| compound | case | theory | remark | result |
|---|---|---|---|---|
| breakdown of (CH₃)₂NNH₂* into N(CH₃)₂* and NH₂* on an Ru(0001) surface carrying a preadsorbed Cl layer of 5.9 atoms per nm² | supercell area of 1.02 nm² | optB88-vdW//rev-vdW-DF2 | the same calculation in rev-vdW-DF2 missed its lab check on clean surfaces' barriers; any barrier to entering the layer is left out | apparent activation energy relative to the gas-phase reactant -0.97 eV |
| elementary step Mo(acac)3* → Mo(CH₃C(O)CC(CH₃)O)(acac)2* + H* on Mo(110) with 3.4 C₂H₅ nm⁻² preadsorbed | 1.75 nm² cell, acac: acetylacetonate | RPBE//rev-vdW-DF2 | - | apparent activation energy relative to the gas-phase reactant 2.32 eV; TS energy shift, covered minus clean surface, gas-referenced 3.68 eV |
| dissociation of adsorbed H₂ into 2 adsorbed H on Al-terminated Al₃Ta(110) precovered with C at 10.0 atoms/nm² | supercell area of 1.4 nm² | RPBE//rev-vdW-DF2 | the surface itself rearranges; counts from the reactant's rearranged layer; may include a further rebuilding of the surface; a lower path may have been missed | apparent activation energy relative to the gas-phase reactant 0.48 eV |
| AlI₃* dissociation into AlI₂* and I* on Al-terminated Al₃Ti(110) with 10.0 preadsorbed Cl atoms per nm² | supercell area of 1.4 nm² | RPBE//rev-vdW-DF2 | the layer has a lower arrangement that the search missed; the surface itself rearranges; may include a further rebuilding of the surface | apparent activation energy relative to the gas-phase reactant 1.61 eV |